EuPtAs [I4_1md], (0 0 1) surface, top layer a half layer of Pt, then As by r²SCAN → vacuum work function 5.04 eV
CaPt5 [P6/mmm], (0001) surface, top layer 3 Pt, then CaPt2 by r²SCAN → vacuum work function 5.56 eV